First-principles data

Formula & Space group & Theory & Unscreened free-electron (Drude) plasma energy [eV] & Lowest plasmon frequency [eV] & Solar absorptivity of the opaque material [%] & Daylight transmittance of a 10 nm film [%] & Width of the hyperbolic region [eV] & Interband ε$_{2}$ averaged over 800–2500 nm \\
\hline
rhombohedral Fe$_{6}$CN & R$\bar{3}$ & r2SCAN meta-GGA & 3.65 & 12.52 & 43 & 22 & 0.00 & 36 \\